Sc3Si5 (P-62m)
functional: r2SCAN
theoretical density: 3.42 g/cm^3
energy above the convex hull of competing phases: 26 meV per atom
cohesive energy: 5.05 eV atom⁻¹
DOS(EF): 0.40 per eV per atom

Sc4Se3S (Cmmm)
functional: PBEsol
theoretical density: 4.90 g/cm^3
energy above the convex hull of competing phases: 43 meV per atom
DOS(EF): 0.50 per eV per atom

RaZr2O5 (C2/m)
functional: r2SCAN
theoretical density: 6.53 g/cm^3
energy above the convex hull of competing phases: 77 meV per atom
cohesive energy: 6.91 eV atom⁻¹

Ta3B2 (P4/mbm)
functional: r2SCAN
theoretical density: 14.92 g/cm^3
energy above the convex hull of competing phases: -33 meV per atom
cohesive energy: 7.95 eV atom⁻¹
DOS(EF): 0.24 per eV per atom
experiment: density 15 g/cm³ (X-ray)

Mg4FeO5 (C2/m)
functional: r²SCAN+U
theoretical density: 4.07 g/cm^3
energy above the convex hull of competing phases: 9 meV per atom

Ir3Au2 (R-3m)
functional: r2SCAN
theoretical density: 20.90 g/cm^3
energy above the convex hull of competing phases: 299 meV per atom
cohesive energy: 5.31 eV atom⁻¹
DOS(EF): 0.83 per eV per atom

HgZnBe2Se4 (I-42m)
functional: r²SCAN+rVV10
theoretical density: 5.93 g/cm^3
energy above the convex hull of competing phases: 60 meV per atom
cohesive energy: 3.31 eV atom⁻¹

TiCu3 (Pmmn)
functional: r2SCAN
theoretical density: 7.86 g/cm^3
energy above the convex hull of competing phases: 7 meV per atom
cohesive energy: 4.19 eV atom⁻¹
DOS(EF): 0.64 per eV per atom

BaSn2Bi (Cm)
functional: r2SCAN
theoretical density: 7.26 g/cm^3
energy above the convex hull of competing phases: 60 meV per atom
cohesive energy: 3.21 eV atom⁻¹
DOS(EF): 0.46 per eV per atom

delafossite CuCrO2
functional: r²SCAN+U
theoretical density: 5.62 g/cm^3
energy above the convex hull of competing phases: -50 meV per atom

Y6IrO12 (R-3)
functional: r2SCAN
theoretical density: 5.95 g/cm^3
energy above the convex hull of competing phases: -24 meV per atom
cohesive energy: 6.73 eV atom⁻¹

Sr3Al2As4 (C2/c)
functional: r²SCAN+rVV10
theoretical density: 4.27 g/cm^3
energy above the convex hull of competing phases: -42 meV per atom
cohesive energy: 4.01 eV atom⁻¹
experiment: density 4.259 g/cm³ (monoclinic, 200 K, from X-ray cell)

K2NaAs (P6_3/mmc)
functional: r2SCAN
theoretical density: 2.27 g/cm^3
energy above the convex hull of competing phases: -21 meV per atom
cohesive energy: 1.93 eV atom⁻¹

Nb8Fe (R-3)
functional: r²SCAN+rVV10
theoretical density: 8.60 g/cm^3
energy above the convex hull of competing phases: 61 meV per atom
cohesive energy: 6.51 eV atom⁻¹
DOS(EF): 1.03 per eV per atom

Ag6MgS4 (P42/nmc)
functional: r²SCAN+rVV10
theoretical density: 5.86 g/cm^3
energy above the convex hull of competing phases: 61 meV per atom
cohesive energy: 3.35 eV atom⁻¹

La4CoBi2 (I4/mmm)
functional: r²SCAN+rVV10
theoretical density: 7.73 g/cm^3
energy above the convex hull of competing phases: 17 meV per atom
cohesive energy: 4.62 eV atom⁻¹
DOS(EF): 0.74 per eV per atom

Li3AgGe (R3m)
functional: r²SCAN+rVV10
theoretical density: 4.40 g/cm^3
energy above the convex hull of competing phases: 22 meV per atom
cohesive energy: 2.71 eV atom⁻¹
DOS(EF): 0.22 per eV per atom

Tm(SeO3)Cl (Pnma)
functional: r²SCAN+rVV10
theoretical density: 5.26 g/cm^3
energy above the convex hull of competing phases: -62 meV per atom

SrBiO2Cl (Cmcm)
functional: r²SCAN+rVV10
theoretical density: 6.18 g/cm^3
energy above the convex hull of competing phases: -56 meV per atom
cohesive energy: 4.60 eV atom⁻¹

Ge8Te7S (R3m)
functional: r²SCAN+rVV10
theoretical density: 5.89 g/cm^3
energy above the convex hull of competing phases: 48 meV per atom
cohesive energy: 3.37 eV atom⁻¹

Sc2SeS2 (Immm)
functional: r2SCAN
theoretical density: 3.39 g/cm^3
energy above the convex hull of competing phases: 12 meV per atom
cohesive energy: 5.40 eV atom⁻¹

Sr12Mn6O23 (P-1)
functional: r²SCAN+U
theoretical density: 5.34 g/cm^3
energy above the convex hull of competing phases: 6 meV per atom

Cd3Mn2Te5 (I-4m2)
functional: r2SCAN
theoretical density: 5.35 g/cm^3
energy above the convex hull of competing phases: 9 meV per atom
cohesive energy: 2.68 eV atom⁻¹

InPO4·H2O (P-1)
functional: r²SCAN+rVV10
theoretical density: 4.17 g/cm^3
energy above the convex hull of competing phases: -8 meV per atom
cohesive energy: 4.70 eV atom⁻¹
experiment: density 4.088 g/cm³ (triclinic, calculated from X-ray cell)